Simulation summary

| Formula | Space group | Case | Theory | Remark | Result |
|---|---|---|---|---|---|
| amorphous In-Zn oxide (In:Zn = 1:5) | - | Zn atom (bonded to 4 O; 3.94 Å from the defect) at an O vacancy holding two H (charge 0; as two H on metals; the missing O was bonded to 4 Zn; nearest metals Zn at 1.7 Å, Zn at 2.0 Å, Zn at 2.1 Å, Zn at 2.6 Å and In at 3.1 Å) | DFT-r2SCAN | not checked against measurements; a learned potential made the glass; with the core hole its sign may differ | initial-state Zn 1s binding-energy shift (relative to its element's mean in the defect-free film) -0.04 eV; initial-state Zn 1s binding-energy shift (relative to the same atom without the defect) 0.01 eV |
| bare ruthenium (0001) substrate | - | band of the bend of SiH bonded to three Ru (the lower in wavenumber of 2 such; one mode per cell) at the reacting site after the step SiH3(NiPr2) → SiH3* + NiPr2*, 1.0 nm² cell | r²SCAN+rVV10 | not checked against measurements; the product may have lower forms | infrared intensity (per cell, field normal to the surface) 1.5 km/mol |
| amorphous ternary oxide containing indium and zinc in a mole ratio of 2 to 1 | - | O atom (bonded to 3 In and 1 Zn at 1.99 to 2.23 Å), defect-free, quenched sample 8 | DFT-r2SCAN | such values missed their lab check; a learned potential made the glass; the sign means little, as η is near 1 | quadrupole coupling C_Q of ¹⁷O -2.54 MHz; field-gradient asymmetry η 0.99 |
| alpha-bismuth telluride | - | vanadium at the bismuth position, with the pure elements as reservoirs | DFT-HSE06 | a hybrid suits this metal reservoir poorly; not checked against measurements | formation energy with Fermi level in mid gap -1.21 eV; most stable charge with Fermi level in mid gap -1 e; formation energy with Fermi level at valence band top (charge 0) -0.94 eV; formation energy with Fermi level at valence band top (charge -1) -0.78 eV |
| hydroxylated α-Al2O3(0001), with 15.3 bridging OH per nm² | - | C atom (in a molecule with no bond to the surface; bonded to H, 2 C and Ru; C-C 1.43 to 1.52 Å, C-Ru 2.16 Å; one of 4 alike) of intact adsorbed (benzene)(1,3-cyclohexadiene)ruthenium, coverage 0.73 per nm² | HSE06 ΔSCF on r²SCAN+rVV10 geometries | not checked against measurements | core-level C 1s binding-energy shift (relative to C bonded to H, 2 C and Ru in gaseous Ru(C6H6)(chd), a mean over 4 such atoms) -1.14 eV |
| MoSi2 | I4/mmm | Pd migration by the interstitial mechanism | DFT-r2SCAN | not checked against measurements; may not be converged with the cell's size | solution energy at the highest saddle (against bulk Pd) 7.13 eV |
| amorphous ternary oxide containing gallium and zinc in a mole ratio of 1 to 2 | - | Ga atom (bonded to 4 O; 3.84 Å from the defect) at an O vacancy (charge 0; the missing O was bonded to 1 Ga and 3 Zn; nearest metals Zn at 1.5 Å, Ga at 1.7 Å, Zn at 2.2 Å, Zn at 2.2 Å and Zn at 3.3 Å) | DFT-r2SCAN | such values missed their lab check; a learned potential made the glass | quadrupole coupling C_Q of ⁷¹Ga 13.2 MHz; field-gradient asymmetry η 0.74 |
| oxidative attack of H2O2 on the Ge–Si bond of the GeH2(SiH3)–SiH3 cluster model of SiGe in water | - | 2 further explicit waters, etchant at 1 mol/L, multistep oxidation | r²SCAN-D4/SMD//B3LYP-D4 | this method missed its lab check; the change with temperature is unreliable; ωB97M-V's barriers for Ge and SiGe are far above those from measured etch rates | log10 of the Eyring rate per bond in s⁻¹ (80 °C, 1 mol/L of etchant) -4.2 |